Simulation summary

PBEsol+D3(BJ) run on Si₄GeC₃ (space group P-43m, cubic), substitutional aluminum impurity at the silicon site, 1 in 16 finished: density of states within about 0.4 eV of the Fermi level = 0.190 states/eV per atom
PBE run on L12 Ru₃Nb (space group Pm-3m, cubic), neutral oxygen interstitial, 32-atom cell finished: density of states within about 0.4 eV of the Fermi level = 0.990 states/eV per atom
PBE run on magnesium nickel hydride MgNiH₂ (space group P4/mmm, tetragonal), substitutional zinc impurity at the nickel site, under +1% of biaxial strain in the (001) plane (on the ordered crystal's own axes), 25% Zn finished: density of states within about 0.4 eV of the Fermi level = 0.179 states/eV per atom
r²SCAN run on aluminum indium sulfide Al₃In₃S₇ (space group Pm, monoclinic) finished: density of states within about 0.4 eV of the Fermi level = 0.133 states/eV per atom
PBE run on 3R-niobium disulfide, substitutional chlorine impurity at the sulfur site (site 1 of 2), 4.17% Cl (remark: doubtful) finished: density of states within about 0.4 eV of the Fermi level = 0.630 states/eV per atom
PBE run on MoWGeSi₃ (space group Cm, monoclinic) finished: density of states within about 0.4 eV of the Fermi level = 0.157 states/eV per atom
TPSS run on tricobalt tetrasulfide (Co₃S₄) (space group Fd-3m, cubic) finished: density of states within about 0.4 eV of the Fermi level = 0.679 states/eV per atom
PBEsol run on intermetallic RuPt₂Al₃ (space group P2/m, monoclinic) finished: density of states within about 0.4 eV of the Fermi level = 0.314 states/eV per atom
r²SCAN run on Sn₂Si₄C₅Ge (space group P3m1, trigonal), neutral silicon vacancy (site 1 of 4), 36-atom cell finished: density of states within about 0.4 eV of the Fermi level = 0.045 states/eV per atom
PBEsol run on cubic Laves phase V₂Zr, substitutional manganese impurity at the vanadium site, 1 in 16 (remark: doubtful) finished: density of states within about 0.4 eV of the Fermi level = 1.529 states/eV per atom
PBEsol run on molybdenum mononitride (MoN) (space group P6₃/mmc, hexagonal), neutral boron interstitial, 32-atom cell finished: density of states within about 0.4 eV of the Fermi level = 0.451 states/eV per atom
rVV10 run on AlGa3 (space group Pm-3m) finished: density of states within about 0.4 eV of the Fermi level = 0.396 states/eV per atom
LDA run on intermetallic Mg₃Al₃Cd (space group Cm, monoclinic) finished: density of states within about 0.4 eV of the Fermi level = 0.374 states/eV per atom, energy of mixing from Mg3Al4 and Mg3Cd4 in the C2/m structure = 11.73 meV/atom
r²SCAN run on TaW3GeSi7 (space group Cm), Ti substituting for W (site 1 of 3), 16.7% Ti finished: density of states within about 0.4 eV of the Fermi level = 0.224 states/eV per atom
PBEsol run on intermetallic Ag₃Al₄ (space group I4/mmm, tetragonal), substitutional copper impurity at the silver site (next to 12 Ag), 1 in 15 finished: density of states within about 0.4 eV of the Fermi level = 0.304 states/eV per atom
WC run on Au (space group Im-3m), Cu substituting for Au, 1 in 32 finished: density of states within about 0.4 eV of the Fermi level = 0.279 states/eV per atom